Calculated properties

With r2SCAN, we obtain for Zr3Ir2CuZnGa2 (Amm2, orthorhombic) an absorption cross section per unit volume of a small sphere in water from 400 to 700 nm of 12 μm²/μm³ and an absorption cross section per unit volume of a small sphere in water from 700 to 1350 nm of 3.7 μm²/μm³.

Calculations on ordered TiGe1.5Si0.5 (Pmma, orthorhombic) with r2SCAN yield an absorption cross section per unit volume of a small sphere in water from 400 to 700 nm of 8.4 μm²/μm³ and an absorption cross section per unit volume of a small sphere in water from 700 to 1350 nm of 3.7 μm²/μm³.

With r2SCAN, we obtain for Ca3Pt2Ga3 (Cmcm, orthorhombic) an absorption cross section per unit volume of a small sphere in water from 400 to 700 nm of 26 μm²/μm³ and an absorption cross section per unit volume of a small sphere in water from 700 to 1350 nm of 6.1 μm²/μm³.

Calculations on LaGaP (C2/m, monoclinic) with r2SCAN+rVV10 yield an absorption cross section per unit volume of a small sphere in water from 400 to 700 nm of 17 μm²/μm³ and an absorption cross section per unit volume of a small sphere in water from 700 to 1350 nm of 14 μm²/μm³.

With r2SCAN, we obtain for Zr3Au4 (I4/mmm, tetragonal) an absorption cross section per unit volume of a small sphere in water from 400 to 700 nm of 12 μm²/μm³ and an absorption cross section per unit volume of a small sphere in water from 700 to 1350 nm of 4.8 μm²/μm³.

Calculations on AuBi2Te (R-3m) with r2SCAN+rVV10 yield an absorption cross section per unit volume of a small sphere in water from 400 to 700 nm of 9.0 μm²/μm³ and an absorption cross section per unit volume of a small sphere in water from 700 to 1350 nm of 1.6 μm²/μm³.

With r2SCAN+rVV10, we obtain for Ba4CuZn (P4/mmm, tetragonal) an absorption cross section per unit volume of a small sphere in water from 400 to 700 nm of 35 μm²/μm³ and an absorption cross section per unit volume of a small sphere in water from 700 to 1350 nm of 7.8 μm²/μm³.

With r2SCAN, we obtain for Ba7Sn3N2 (Cmmm) an absorption cross section per unit volume of a small sphere in water from 400 to 700 nm of 16 μm²/μm³ and an absorption cross section per unit volume of a small sphere in water from 700 to 1350 nm of 4.3 μm²/μm³.

With r2SCAN, we obtain for Ta6WAl (Pm-3, cubic) an absorption cross section per unit volume of a small sphere in water from 400 to 700 nm of 13 μm²/μm³ and an absorption cross section per unit volume of a small sphere in water from 700 to 1350 nm of 3.3 μm²/μm³.

Calculations on YPt9In2 (P4/mmm, tetragonal) with r2SCAN yield an absorption cross section per unit volume of a small sphere in water from 400 to 700 nm of 11 μm²/μm³ and an absorption cross section per unit volume of a small sphere in water from 700 to 1350 nm of 4.4 μm²/μm³.

With r2SCAN, we obtain for Pd2Ag5Au5 (C2/m, monoclinic) an absorption cross section per unit volume of a small sphere in water from 400 to 700 nm of 27 μm²/μm³ and an absorption cross section per unit volume of a small sphere in water from 700 to 1350 nm of 3.6 μm²/μm³.

Calculations on YMgZn11 (C2/m, monoclinic) with r2SCAN yield an absorption cross section per unit volume of a small sphere in water from 400 to 700 nm of 8.4 μm²/μm³ and an absorption cross section per unit volume of a small sphere in water from 700 to 1350 nm of 3.4 μm²/μm³.

With r2SCAN+rVV10, we obtain for SrGa2Bi (P21/m, monoclinic) an absorption cross section per unit volume of a small sphere in water from 400 to 700 nm of 15 μm²/μm³ and an absorption cross section per unit volume of a small sphere in water from 700 to 1350 nm of 6.5 μm²/μm³.

With r2SCAN, we obtain for Sr2PdAu4Sn3 (P-4m2, tetragonal) an absorption cross section per unit volume of a small sphere in water from 400 to 700 nm of 24 μm²/μm³ and an absorption cross section per unit volume of a small sphere in water from 700 to 1350 nm of 7.0 μm²/μm³.

With r2SCAN+rVV10, we obtain for Ge2Se3 (R-3m) an absorption cross section per unit volume of a small sphere in water from 400 to 700 nm of 8.6 μm²/μm³ and an absorption cross section per unit volume of a small sphere in water from 700 to 1350 nm of 9.7 μm²/μm³.

With r2SCAN, we obtain for Hf3Ru4Ga (R-3m) an absorption cross section per unit volume of a small sphere in water from 400 to 700 nm of 8.7 μm²/μm³ and an absorption cross section per unit volume of a small sphere in water from 700 to 1350 nm of 3.8 μm²/μm³.

With r2SCAN, we obtain for NiPdGa (Pnma, orthorhombic) an absorption cross section per unit volume of a small sphere in water from 400 to 700 nm of 19 μm²/μm³ and an absorption cross section per unit volume of a small sphere in water from 700 to 1350 nm of 4.7 μm²/μm³.

With r2SCAN, we obtain for Y2MgGa9 (P4/mmm, tetragonal) an absorption cross section per unit volume of a small sphere in water from 400 to 700 nm of 7.7 μm²/μm³ and an absorption cross section per unit volume of a small sphere in water from 700 to 1350 nm of 2.3 μm²/μm³.

With r2SCAN, we obtain for Ba2Zn2Al (C2/m, monoclinic) an absorption cross section per unit volume of a small sphere in water from 400 to 700 nm of 23 μm²/μm³ and an absorption cross section per unit volume of a small sphere in water from 700 to 1350 nm of 7.8 μm²/μm³.

Calculations on Sc2TiNi9 (P4/mmm, tetragonal) with r2SCAN yield an absorption cross section per unit volume of a small sphere in water from 400 to 700 nm of 9.1 μm²/μm³ and an absorption cross section per unit volume of a small sphere in water from 700 to 1350 nm of 2.2 μm²/μm³.

With r2SCAN, we obtain for CaPd4In6 (P-6m2, hexagonal) an absorption cross section per unit volume of a small sphere in water from 400 to 700 nm of 23 μm²/μm³ and an absorption cross section per unit volume of a small sphere in water from 700 to 1350 nm of 3.2 μm²/μm³.

With r2SCAN, we obtain for Sr2Ag6Zn (P-3m1, trigonal) an absorption cross section per unit volume of a small sphere in water from 400 to 700 nm of 31 μm²/μm³ and an absorption cross section per unit volume of a small sphere in water from 700 to 1350 nm of 3.3 μm²/μm³.

With r2SCAN, we obtain for TiPd (P4/mmm, tetragonal) an absorption cross section per unit volume of a small sphere in water from 400 to 700 nm of 18 μm²/μm³ and an absorption cross section per unit volume of a small sphere in water from 700 to 1350 nm of 5.2 μm²/μm³.

Calculations on Zr3O2 (R-3c, rhombohedral) with r2SCAN yield an absorption cross section per unit volume of a small sphere in water from 400 to 700 nm of 15 μm²/μm³ and an absorption cross section per unit volume of a small sphere in water from 700 to 1350 nm of 4.0 μm²/μm³.

Calculations on ScHfRuRh (F-43m, cubic) with r2SCAN yield an absorption cross section per unit volume of a small sphere in water from 400 to 700 nm of 16 μm²/μm³ and an absorption cross section per unit volume of a small sphere in water from 700 to 1350 nm of 4.9 μm²/μm³.

With r2SCAN, we obtain for BaAg2Al5 (Immm) an absorption cross section per unit volume of a small sphere in water from 400 to 700 nm of 11 μm²/μm³ and an absorption cross section per unit volume of a small sphere in water from 700 to 1350 nm of 4.7 μm²/μm³.

With r2SCAN, we obtain for YNi2Ir3 (P6/mmm, hexagonal) an absorption cross section per unit volume of a small sphere in water from 400 to 700 nm of 11 μm²/μm³ and an absorption cross section per unit volume of a small sphere in water from 700 to 1350 nm of 3.2 μm²/μm³.

Calculations on Ca2PtGa (R3m, rhombohedral) with r2SCAN+rVV10 yield an absorption cross section per unit volume of a small sphere in water from 400 to 700 nm of 44 μm²/μm³ and an absorption cross section per unit volume of a small sphere in water from 700 to 1350 nm of 8.7 μm²/μm³.

With r2SCAN, we obtain for CoNiZnAl (F-43m) an absorption cross section per unit volume of a small sphere in water from 400 to 700 nm of 22 μm²/μm³ and an absorption cross section per unit volume of a small sphere in water from 700 to 1350 nm of 5.4 μm²/μm³.

Calculations on Mn2Fe4Ga2C (P4/mmm, tetragonal) with r2SCAN yield an absorption cross section per unit volume of a small sphere in water from 400 to 700 nm of 17 μm²/μm³ and an absorption cross section per unit volume of a small sphere in water from 700 to 1350 nm of 5.4 μm²/μm³.

Calculations on YNbNi (Pmmn) with r2SCAN yield an absorption cross section per unit volume of a small sphere in water from 400 to 700 nm of 14 μm²/μm³ and an absorption cross section per unit volume of a small sphere in water from 700 to 1350 nm of 3.9 μm²/μm³.

With r2SCAN, we obtain for LaZn13 (Fm-3c) an absorption cross section per unit volume of a small sphere in water from 400 to 700 nm of 8.8 μm²/μm³ and an absorption cross section per unit volume of a small sphere in water from 700 to 1350 nm of 3.5 μm²/μm³.